At the PBEsol+U+SOC level, Lu2CCl2 [P-3m1] (on the lattice of Sc2CCl2) shows a m_e* of 0.28 m₀.
According to WC, Hg2Mg2SSe3 [#160] (remark: doubtful: the gap is so narrow that the bands may be inverted) has a m_e* of 0.05 m₀.
At the DFT-PBEsol level, ScBiAg2Se4 [#38] shows a m_e* of 0.44 m₀.
At the SG4 level, C4Se6 [#14] shows a m_e* of 1.27 m₀.
According to HSE06+D3, γ-nitrogen (N) has a m_e* of 1.24 m₀.
At the WC level, TaLuN2O [#99] (pressurized to 10 GPa) shows a m_e* of 0.21 m₀.
According to WC, K3SF [#221] has a m_e* of 0.33 m₀.
At the rVV10 level, C2MgN2Se2 [P21/c] shows a m_e* of 1.23 m₀.
At the DFT (LDA) level, Zn4CdSe3Te2 [#8] (biaxial ε_∥ = +1.6%, (001) plane) shows a m_e* of 0.05 m₀.
At the AM05 level, RbNa2Au3BiP [R3m] (remark: doubtful) shows a m_e* of 0.24 m₀.
According to rev-vdW-DF2, NaNCO [#148] (remark: doubtful) has a m_e* of 3.20 m₀.
According to DFT-PBEsol, brownmillerite barium indium oxide (biaxial ε_∥ = -1%, (001) plane) has a m_e* of 0.26 m₀.